DFT results

We ran vdW-DF-cx on orthorhombic SiS2 (space group No. 72) and found that its ΔHf is -0.66 eV per atom. Measurements on it find a formation enthalpy of -250.6 kJ/mol, or -0.8658 eV/atom (298 K).
When CoAlO3 (space group No. 148) is calculated with r2SCAN meta-GGA, the ΔHf is -2.27 eV per atom.
When MnFeAl2 (space group No. 123) is calculated with r2SCAN meta-GGA, the ΔHf is -0.28 eV per atom.
When Sb2AsS2 (space group No. 12) is calculated with optB86b-vdW, the ΔHf is -0.21 eV per atom.
When SrNi2 (space group No. 129) is calculated with DFT (PBE), the ΔHf is 0.10 eV per atom.
When NaSrNi2N2 (space group No. 47) is calculated with r2SCAN+rVV10, the ΔHf is -0.36 eV per atom.
We ran r2SCAN meta-GGA on KBCl4 (space group No. 62) and found that its ΔHf is -1.53 eV per atom.
When Zn3SeS2 (space group No. 44) is calculated with HSE06 hybrid DFT, the ΔHf is -0.93 eV per atom.
When Zr3Ir2PtAl3 (space group No. 189) is calculated with DFT (PBEsol), the ΔHf is -0.97 eV per atom.
When LiBe2GaS4 (space group No. 82) is calculated with r2SCAN meta-GGA, the ΔHf is -1.17 eV per atom.
We ran r2SCAN meta-GGA on Ga(H2PO2)3 (space group No. 148) and found that its ΔHf is -1.25 eV per atom.
We ran r2SCAN+D3 on SrS2 (space group No. 140) and found that its ΔHf is -1.67 eV per atom.